PBEsol run on RhCoCl₆ (No. 148), at 3 GPa finished: highest spin moment of any atom = 0.000 μB
LDA run on SrRh2O6 (P-31m) (remark: doubtful: the result may owe much to the strain of another method's geometry) finished: DOS within ~0.2 eV of EF = 1.225 states/eV per atom
SG4 run on C₂H₈CdI₂N₄S₂ (No. 14) finished: average electron effective mass = 0.90 mₑ
r2SCANh run on Hg₃CdZnS₂Te₃ (No. 6), +1% biaxial strain in the (001) plane finished: calculated min. direct gap = 0.220 eV